First-principles data

We ran DFT (PBEsol) on triclinic Zn$_{2}$Pb$_{2}$AsP$_{2}$Sb (space group P1) and found that its DOS within ~0.2 eV of E$_{F}$ is 0.068 states/eV per atom.

When CdAuP (space group P63/mmc) is calculated with BLYP, the E$_{form}$ is 0.13 eV per atom.

When NiCu6In (space group P-6m2) is calculated with r2SCAN meta-GGA, the DOS within ~0.2 eV of E$_{F}$ is 0.405 states/eV per atom.

When monoclinic Sc$_{6}$SnTe$_{4}$S (space group C2/m) is calculated with r2SCAN meta-GGA, the density is 5.322 g/cm3, the mean nearest-neighbour distance is 2.733 Å, the cell length a is 7.053 Å, the cell parameter along the b axis is 12.40 Å, the c is 7.026 Å and the angle β between the conventional lattice vectors a and c is 109.0 degrees.